Within r²SCAN+rVV10, perovskite (BaTiO₃)_8 containing 1 Ba-site Nd and 1 Ti-site Al (single SQS, zero stress, space group R3m, pseudocubic axes a ≤ b ≤ c) (remark: not checked against measurements; the cell is polar, so this may be a frozen ferroelectric's response; includes local shifts around the defects) is found to have an ionic polarisation using formal charges of 15.6 μC cm⁻².